Calculated properties

We ran LAK on V2SnMoO8 (Immm) (remark: doubtful: it includes the strain energy of another functional's geometry) and found that its energy of mixing from V3MoO8 and Sn3MoO8 in the Immm structure is -11.10 meV/atom.
When MoO8Sn2V (Imm2, orthorhombic) is calculated with LAK (remark: doubtful: it includes the strain energy of another functional's geometry), the energy of mixing from V3MoO8 and Sn3MoO8 in the Immm structure is -37.56 meV/atom.